Computed values

shorted capacitor of tetragonal (P42/nmc) HfO2 (100) between RuAl(110) electrodes, 8 cation planes thick, clamped to the polar phase's lattice, pseudocubic indices, fourfold axis in the plane along the polar phase's long axis, CsCl-type RuAl strained to fit the film, abrupt single-domain model, at the narrower of its two interfaces by r2SCAN+rVV10 (remark: not checked against measurements; the film's middle turned polar; the film reconstructed here) => O(film)–Al(electrode) contacts per unit interface area 8.9 per nm², shortest contact distance between film O and electrode Al atoms 1.81 Å, mean contact distance between the film's oxygen and the electrode's aluminum atoms 1.90 Å, O(film)–Ru(electrode) contacts per unit interface area 8.9 per nm², shortest contact distance between film O and electrode Ru atoms 2.17 Å, mean contact distance between the film's oxygen and the electrode's ruthenium atoms 2.25 Å